Formula & Space group & System & Functional & Remark & Result \\
\hline
orthorhombic NaAgS & Cmme, #67 & - & PBEsol & without LO-TO splitting & highest zone-center phonon frequency 335 cm⁻¹ \\
orthorhombic GaAl$_2$P$_3$ & C222$_1$, #20 & - & HSE06 & - & computed smallest direct gap 2.299 eV \\
tetragonal Cu$_4$Si & I4/m, #87 & - & WC & - & computed band gap 0.0 eV \\
orthorhombic ZrSc$_2$Pt$_3$Pd$_3$In$_3$ & Imm2, #44 & -2% biaxial strain in the (100) plane & r2SCAN & - & computed band gap 0.0 eV \\